Sr1 Zn6 (space group P4/mmm, #123); r2SCAN; lattice constant a 4.095 Å; lattice constant c 8.218 Å; mean distance from the Zn site to its first shell of neighbours 2.555 Å
Cu1 Pd9 Sn2 (space group P4/mmm, #123); r2SCAN; lattice constant a 3.989 Å; lattice constant c 11.68 Å; density 11.25 g/cm³; mean distance to the nearest neighbour 2.763 Å
MoCr5 (space group Cmmm); r2SCAN; lattice constant a 4.095 Å; lattice constant b 12.21 Å; lattice constant c 2.891 Å; density 8.178 g/cm³; mean distance to the nearest neighbour 2.442 Å
Be2 Mg5 S8 Zn1 (space group C2, #5); HSE06; lattice constant a 7.712 Å; lattice constant b 10.71 Å; lattice constant c 7.715 Å; density 2.404 g/cm³; mean distance to the nearest neighbour 2.242 Å; β of the conventional cell 90.00 °
Mo1 S4 Se2 V2 (space group P3m1, #156); rev-vdW-DF2; lattice constant a 3.211 Å; lattice constant c 18.89 Å; density 4.765 g/cm³; mean distance to the nearest neighbour 2.418 Å
Cd5Hg2STe6 (space group Cm), +1.2% biaxial strain in the (001) plane; HSE06; lattice constant a 15.35 Å; lattice constant b 4.635 Å; lattice constant c 13.48 Å; density 6.121 g/cm³; mean distance to the nearest neighbour 2.769 Å; shortest distance from Te to its first shell of neighbours 2.831 Å
Cu6SnWSe8 (space group F-43m); r2SCAN; lattice constant a 11.30 Å; density 6.060 g/cm³; mean distance to the nearest neighbour 2.421 Å
InSbSeTe2 (space group R3m); r²SCAN+D3(BJ); lattice constant a 4.185 Å; lattice constant c 29.78 Å; density 6.295 g/cm³; mean distance to the nearest neighbour 2.920 Å; shortest distance from Te to its first shell of neighbours 2.859 Å; longest distance from Te to its first shell of neighbours 2.963 Å
N4 Nb1 Zr4 (space group I4/m, #87); r2SCAN; lattice constant a 7.114 Å; lattice constant c 4.629 Å; density 7.284 g/cm³; mean distance to the nearest neighbour 2.224 Å
Se2 Sn1 (space group R$\bar{3}$m, #166); HSE06+D3; lattice constant a 3.812 Å; lattice constant c 19.45 Å; density 5.631 g/cm³; mean distance to the nearest neighbour 2.698 Å; shortest distance from Se to its first shell of neighbours 2.698 Å; longest distance from Se to its first shell of neighbours 2.698 Å; vs measured: Se2 Sn1 (trigonal, P-3m1): density = 6.01 g/cm³
Co1 Ge1 Ti1 (space group P$\bar{6}$2m, #189); r2SCAN; lattice constant a 6.175 Å; lattice constant c 3.690 Å; density 7.337 g/cm³; mean distance to the nearest neighbour 2.454 Å; shortest distance from Co to its first shell of neighbours 2.380 Å; longest distance from Co to its first shell of neighbours 2.953 Å; vs measured: a = 6.222, c = 3.728 Å (Fe2P type)
Sc6BC (space group P2/m), -0.8% biaxial strain in the (001) plane; r2SCAN; lattice constant a 6.024 Å; lattice constant b 3.227 Å; lattice constant c 8.487 Å; density 2.979 g/cm³; mean distance to the nearest neighbour 2.522 Å; shortest distance from B to its first shell of neighbours 2.383 Å
famatinite-type In$_{0.75}$Ga$_{0.25}$As, -1.5% uniaxial strain along [001]; r2SCAN; lattice constant a 6.031 Å; lattice constant c 11.80 Å; density 5.523 g/cm³; mean distance to the nearest neighbour 2.531 Å; shortest distance from Ga to its first shell of neighbours 2.468 Å; longest distance from Ga to its first shell of neighbours 2.468 Å
Cu1 Ge1 Tm1 (space group P6$_{3}$mc, #186), +2.4% uniaxial strain along [11-20]; PBEsol; lattice constant a 4.206 Å; lattice constant c 7.094 Å; density 9.209 g/cm³; mean distance to the nearest neighbour 2.595 Å; shortest distance from Cu to its first shell of neighbours 2.438 Å; longest distance from Cu to its first shell of neighbours 2.469 Å
Co1 Ir4 Lu1 (space group Cmmm, #65), at 10 GPa; PBEsol; lattice constant a 5.175 Å; lattice constant b 8.436 Å; lattice constant c 4.196 Å; density 18.18 g/cm³; mean distance to the nearest neighbour 2.534 Å; mean distance from the Lu site to its 18 nearest neighbours 3.150 Å
L10 MnGa, +1% uniaxial strain along [110]; PBEsol (remark: not the ground state); lattice constant a 2.765 Å; lattice constant c 3.322 Å; density 8.155 g/cm³; mean distance to the nearest neighbour 2.543 Å; shortest distance from Mn to its first shell of neighbours 2.543 Å; longest distance from Mn to its first shell of neighbours 2.765 Å